Calculated properties

Formula & Space group & Method & Remark & Density of electronic states g(E) within roughly 0.4 eV on either side of the Fermi level [states/eV per atom] \\
\hline
L12 Pt3Sn & Pm-3m & r2SCAN+rVV10 & - & 0.315 \\
Ba2GaTe4 & P21/m & MS0 & doubtful & 0.030 \\